Formula & System & Method & Remark & Desorption energy of the gas-phase product [eV] \\
\hline
α-quartz SiO2(10-10) with 7.6 vicinal silanols per nm² & etch step (*O)2Si(OH)2 + H2O(g) + H2O(g) → (*O)Si(OH)3 + *OH + H2O(g) (H2O breaking the Si-O back bond, with a second H2O as the proton's relay; once the site has reacted with 1 H2O), 1.31 nm² cell & HSE06-D3(BJ)//r²SCAN+rVV10 with a CCSD(T) cluster correction & not checked against measurements; a better way to the gas may need less & 0.41 \\